First-principles data

Compound, Symmetry, Case, Theory, Remark, Work function [eV], experimental value
Cr3B4, Immm, "(100) surface, 7.2 Å film", DFT (PBEsol), doubtful, 4.80, Cr3B4 (Immm): work function = 3.1 eV (thermionic emission)